{"compound": "CuSbTe₂", "space_group": "P3m1", "method": "r²SCAN+rVV10", "magnetic moment per atom [μB/atom]": 0.00}
{"compound": "Lu₂ZrN₃", "space_group": "I4/mmm", "method": "r²SCAN", "magnetic moment per atom [μB/atom]": 0.00}
{"compound": "L12 ScGa₃", "space_group": "Pm3̄m", "method": "r²SCAN", "magnetic moment per atom [μB/atom]": 0.00}
{"compound": "ZnBe2N2", "space_group": "R-3m", "method": "r²SCAN", "magnetic moment per atom [μB/atom]": 0.00}
{"compound": "KInGe₃Si₂", "space_group": "Cmc2₁", "method": "r²SCAN", "magnetic moment per atom [μB/atom]": 0.00}
{"compound": "ordered Hg₀.₅Zn₀.₅Se", "space_group": "Pna2₁", "method": "HSE06+D3", "magnetic moment per atom [μB/atom]": 0.00}
{"compound": "Sc₂GaGeO₂", "space_group": "P4̄m2", "method": "GGA-PBEsol", "magnetic moment per atom [μB/atom]": 0.00}
{"compound": "Ga3PTe3", "space_group": "Pc", "method": "r²SCAN", "magnetic moment per atom [μB/atom]": 0.00}